{"formula": "Be2In2Te5", "sg": "C2", "xc": "r2SCAN", "ΔHf [eV atom⁻¹]": -0.44}
{"formula": "K₂GeO₂S", "sg": "C2/m", "xc": "HSE06", "theoretical direct band gap [eV]": 4.29}
{"formula": "LaRhSi₂", "sg": "Cmcm", "xc": "r2SCAN", "density [g/cc]": 6.40, "E_hull (compound itself excluded from the hull) [meV atom⁻¹]": 5, "cohesive energy per atom [eV atom⁻¹]": 5.67, "electronic DOS g(EF) [per eV per atom]": 0.48}
{"formula": "CaCoPt₂Si₂", "sg": "Cmmm", "xc": "r2SCAN", "net magnetization [μ_B/atom]": 0.00}
{"formula": "half-Heusler MgAuSn", "xc": "r2SCAN", "minimum plasma frequency over polarization directions [eV]": 6.76, "flat-surface solar absorptance [%]": 35, "−ε′/ε″ (633 nm)": 1.30, "reflectance at 633 nm [%]": 61, "luminous transmittance in daylight (10 nm film) [%]": 68}
{"formula": "Sr₃Pb₅TeBr₁₄", "sg": "Imm2", "xc": "HSE06 with spin-orbit coupling", "HSE06 conduction-band-edge Rashba constant [eV Å]": 0.54, "HSE06 single-axis weight of the spin polarisation at the bottom of the conduction band [%]": 85, "HSE06-calculated overall uniaxial share of spin polarisation at the conduction band edge [%]": 65, "valley splitting Δv of the valence band edge at the HSE06 level [meV]": 0.000, "difference between the minimum direct gap and the fundamental gap (HSE06+SOC) [eV]": 0.08}
{"formula": "Cs₂RbKI₄", "sg": "Pmm2", "xc": "r²SCAN+rVV10", "net magnetization [μ_B/atom]": 0.00}
{"formula": "Ba2HgO3", "sg": "R-3m", "xc": "HSE06", "theoretical band gap Eg [eV]": 3.48}